DFT results

According to HSE06, a neutral C self-interstitial in Zr2TiMoC4 (space group R3m) (32-site supercell) has a N(E) within ~0.4 eV of E_F of 0.175 states/eV per atom.
According to r2SCAN, a Sn dopant on a Bi site in a sheet of MgBi2Te4 (substitution level 1/8) has a lattice parameter a of 4.352 angstrom, a geometric thickness (center to center of the outermost atoms) of 10.93 angstrom, an average nearest-neighbor distance at the 6-coordinate dopant site of 3.118 angstrom and a relative change in area per atom of -0.610 %.
According to HSE06, a neutral Ag self-interstitial in CaPd2Ag4 (space group I4/mmm) (28-site supercell) has a N(E) within ~0.4 eV of E_F of 0.267 states/eV per atom.
At the MACE-MPA-0 (machine-learned potential) level, ScGaO3 (space group P6_3/mmc) shows a mean atomic volume of 11.4 Å3/atom.
At the r2SCAN level, a Mg dopant on a Li site (site 2 of 2) in hexagonal lithium peroxide (space group P6_3/mmc) (substitution level 1/16) shows a net magnetic moment of the simulation cell (spin only) of 1 μ_B and a maximum local spin moment of 0.148 μ_B.
At the HSE06 level, a neutral Ac vacancy in Na2AcYS4 (space group P2/m) (32-atom cell, from the pure elements) (remark: doubtful: it includes the strain energy of another functional's geometry) shows a formation energy of 10.59 eV.
According to PET-OMat-S (machine-learned potential), Ru5Ni (space group R32) has a B_0 of 280 GPa.
According to r2SCAN+SOC, an Au dopant on a Zn site (next to 2 Ag, 2 Ti and 8 Zn) in TiAgZn6 (space group P4/mmm) (substitution level 1/24) has a N(E) within ~0.4 eV of E_F of 0.348 states/eV per atom.